DFT results

We ran optB88-vdW//rev-vdW-DF2 on the reaction CF3* → CF2* + F* on Ru(0001) (remark: the same calculation in rev-vdW-DF2 missed its lab check) and found that its transition-state energy relative to the adsorbed reactant is 0.09 eV.